First-principles data

a (010)-oriented KB3SeO7 surface [P21/c] was studied in r2SCAN, where its E_vac − E_VBM equals 6.73 eV.

a (100)-oriented ScAlSe3 surface [Pnma] was studied in r²SCAN+rVV10, where its E_vac − E_VBM equals 6.38 eV.

Within r²SCAN+U, a (01-12)-oriented 3R-CuAlO2 surface is found to have an E_vac − E_VBM of 5.29 eV.

Within r²SCAN+U, a (011)-oriented BeMo2O4 surface [Pnma] is found to have an E_vac − E_VBM of 4.84 eV.

a (11-1)-oriented CaB3N surface [P21/c] was studied in r2SCAN, where its E_vac − E_VBM equals 3.58 eV.

Within r2SCAN, a (001)-oriented Sr21Sm2O24 surface [P2/m] (remark: 4f levels left out) is found to have an E_vac − E_VBM of 3.73 eV.

Within r2SCAN, a (001)-oriented La3Ta3N8 surface [P21/c] is found to have an E_vac − E_VBM of 5.00 eV.

The (01-12) surface of Ba3W2O9 [R-3c] was studied in r2SCAN, where its E_vac − E_VBM equals 6.32 eV.